DFT results

crystal & symmetry & case & functional & remark & result \\
\hline
As2Te3 & P-1 & Bi_As, 1 in 18 & MACE-MPA-0+D3(BJ) (machine-learned potential) & - & substitution energy E_sub -0.3 eV \\
Cs2RbNbOF5 & I4mm & Ta_Nb, 1 in 4 & HSE06 & doubtful: a missing or small moment may come from starting with too little spin, or none & density of states N(E) averaged over approximately E_F ± 0.4 eV 0.274 states/eV per atom \\
Ba2RuFeO6 & Fm-3m & Mn_Fe, 1 in 4 & HSE06 & not the ground state; doubtful: the cells may be in different spin or electronic states, so their differences needn't come from the stated change & total spin moment per cell 18.25 Bohr magnetons \\
SnSSe & P6_3mc & Ga_Sn, 1 in 8 & r2SCAN+D3(BJ) & doubtful: the moment doesn't fit the electron count, so bands are partly filled on this k-mesh & total spin moment per cell 0.779 Bohr magnetons; maximum atom-resolved spin moment 0.191 Bohr magnetons \\
Hf2N & P-3m1 & (11-20)-oriented surface, 14.4 Å film & r²SCAN & - & density of states N(E) averaged over approximately E_F ± 0.2 eV 0.613 states/eV per atom \\
Y5PtTe4 & I4/mmm & - & r²SCAN & - & cell volume per atom 28 Å^3/atom \\
Ti6Sn2O & Fm-3m & (111) surface, 9.5 Å film & PBEsol & - & E_vac − E_F 4.3 eV \\
RhPt2Bi4 & C2/m & (0 0 1)-oriented surface, 12.1 Å film & r²SCAN & - & avg. NN distance r_NN 2.706 Å; slab thickness d between the centres of the outermost atoms 11.30 Å; shortest nearest-neighbor distance 2.658 Å \\
CaZn11 & I4_1/amd & Ag_Zn (site 1 of 3), 1 in 22 & LDA & doubtful: it includes the strain energy of another functional's geometry & substitution energy E_sub -0.3 eV \\
Ba2Sr2Ge2AsSe7 & P1 & middle pair & HISS & doubtful: it includes the strain energy of another functional's geometry & pairwise interaction energy ΔE_int (positive = repulsive) -0.428 eV \\
Tl2Pd3Se4 & Fmmm & - & HSE06 & - & theoretical bandgap energy 0.9 eV \\
ordered SnS0.5Se1.5 & P3m1 & In_Sn (site 1 of 4), 1 in 12 & HSE06+D3(BJ) & - & theoretical electronic gap between occupied and empty levels 0.000 eV \\